{"compound": "ScSnTe", "space_group": "P4/nmm", "method": "r2SCAN+rVV10", "average Bader charge of Sc [e]": 1.58, "average Bader charge of Sn [e]": -0.47, "average Bader charge of Te [e]": -1.11}
{"compound": "YPtAl3", "space_group": "P21/m", "method": "r2SCAN", "reflectance (λ = 450 nm) [%]": 51, "reflectance (λ = 550 nm) [%]": 56, "reflectance (λ = 633 nm) [%]": 56, "reflectance (λ = 650 nm) [%]": 56}